Calculations on calcium promethium tantalum oxide (Ca2PmTaO6) (#7) with DFT (r2SCAN) yield an average Bader volume of Ca of 11.6 Å^3, an average Bader volume of Pm of 15.9 Å^3, an average Bader volume of Ta of 8.9 Å^3 and an average Bader volume of O of 14.2 Å^3. Calculations on MnTe6O13 (#148) with r2SCAN+U yield an average Bader volume of Mn of 10.0 Å^3, an average Bader volume of Te of 17.0 Å^3 and an average Bader volume of O of 14.2 Å^3. Calculations on La2MnPt4Sn3 intermetallic (#115) with DFT (r2SCAN) yield an average Bader volume of La of 22.7 Å^3, an average Bader volume of Mn of 13.9 Å^3, an average Bader volume of Pt of 25.9 Å^3 and an average Bader volume of Sn of 19.6 Å^3. Calculations on lithium scandium protactinium sulfide (LiScPaS4) (#74) with DFT (r2SCAN) yield an average Bader volume of Li of 4.2 Å^3, an average Bader volume of Sc of 10.2 Å^3, an average Bader volume of Pa of 20.1 Å^3 and an average Bader volume of S of 33.0 Å^3. With DFT (r2SCAN), we obtain for Mn2NiAl (F-43m) an average Bader volume of Mn of 13.1 Å^3, an average Bader volume of Ni of 16.3 Å^3 and an average Bader volume of Al of 8.9 Å^3. With DFT (r2SCAN), we obtain for V2RhIr (Amm2) an average Bader volume of V of 9.2 Å^3, an average Bader volume of Rh of 16.8 Å^3 and an average Bader volume of Ir of 19.0 Å^3. Calculations on CsLuPo2 (#166) with r2SCAN+rVV10 yield an average Bader volume of Cs of 40.4 Å^3, an average Bader volume of Lu of 17.1 Å^3 and an average Bader volume of Po of 51.4 Å^3. With DFT (r2SCAN), we obtain for lithium copper protactinium sulfide (LiCuPaS3) (#11) an average Bader volume of Li of 3.7 Å^3, an average Bader volume of Cu of 12.0 Å^3, an average Bader volume of Pa of 19.6 Å^3 and an average Bader volume of S of 26.2 Å^3. Calculations on La2AuSn2 intermetallic (#12) with DFT (r2SCAN) yield an average Bader volume of La of 25.3 Å^3, an average Bader volume of Au of 28.2 Å^3 and an average Bader volume of Sn of 31.2 Å^3. With DFT (r2SCAN), we obtain for ScZr4Ru intermetallic (#12) an average Bader volume of Sc of 12.7 Å^3, an average Bader volume of Zr of 21.1 Å^3 and an average Bader volume of Ru of 29.8 Å^3. Calculations on TlMo2O2Cl7 (#2) with r2SCAN+U+rVV10 yield an average Bader volume of Tl of 29.9 Å^3, an average Bader volume of Mo of 11.6 Å^3, an average Bader volume of O of 18.0 Å^3 and an average Bader volume of Cl of 27.8 Å^3. With r2SCAN+rVV10, we obtain for K2YPuTe4 (P2/m) an average Bader volume of K of 22.3 Å^3, an average Bader volume of Y of 16.8 Å^3, an average Bader volume of Pu of 23.4 Å^3 and an average Bader volume of Te of 50.4 Å^3.